Calculations on the intermediate in the aqueous cleavage of the Si-C bond of Si(OH)3-CH3 (a cluster model of a low-k organosilicate) by F⁻ (6 further explicit waters, etchant at 1 mol/L, associative path; at this point: adduct) with ωB97M-V/SMD//B3LYP-D4 yield a Si-C Wiberg bond order (bond to the leaving group) of 0.76, an intrinsic atomic orbital charge on the central Si of 1.80 e, an intrinsic atomic orbital charge on the leaving C of -0.92 e and a Si-F Wiberg bond order (new bond) of 0.39.
Calculations on the intermediate in the aqueous cleavage of the Si-C bond of Si(OH)F2-CH2SiH3 (a cluster model of SiC or SiCO) by water (helped by ethylenediamine) (3 further explicit waters, etchant at 1 mol/L, associative path; at this point: adduct) with ωB97M-V/SMD//B3LYP-D4 yield a Si-C Wiberg bond order (bond to the leaving group) of 0.73, an intrinsic atomic orbital charge on the central Si of 1.84 e and an intrinsic atomic orbital charge on the leaving C of -1.12 e.
Calculations on the intermediate in the aqueous cleavage of the Si-C bond of Si(OSiH3)(OH)2-CH3 (a cluster model of a low-k organosilicate) by water (helped by ethylenediamine) (3 further explicit waters, etchant at 1 mol/L, associative path; at this point: adduct) with ωB97M-V/SMD//B3LYP-D4 yield a Si-C Wiberg bond order (bond to the leaving group) of 0.76, an intrinsic atomic orbital charge on the central Si of 1.76 e and an intrinsic atomic orbital charge on the leaving C of -0.92 e.
Calculations on the first transition state in the aqueous cleavage of the Si-C bond of Si(OH)3-C6H5 (a cluster model of a low-k film, as made or after a plasma) by OH⁻ (3 further explicit waters, etchant at 1 mol/L, associative path; at this point: Si-O forms) with ωB97M-V/SMD//B3LYP-D4 yield a Si-C Wiberg bond order (bond to the leaving group) of 0.71, an intrinsic atomic orbital charge on the central Si of 1.80 e, an intrinsic atomic orbital charge on the leaving C of -0.43 e and a Si-O Wiberg bond order (forming bond) of 0.22.
With ωB97M-V/SMD//B3LYP-D4, we obtain for the first transition state for wet HF2⁻ cleavage of the Si-C bond in Si(OH)3-CH3, a low-k organosilicate cluster model, in water (no further explicit waters, etchant at 1 mol/L, associative path; at this point: Si-F forms) a Si-C Wiberg bond order (bond to the leaving group) of 0.79, an intrinsic atomic orbital charge on the central Si of 1.82 e, an intrinsic atomic orbital charge on the leaving C of -0.93 e and a Si-F Wiberg bond order (forming bond) of 0.17.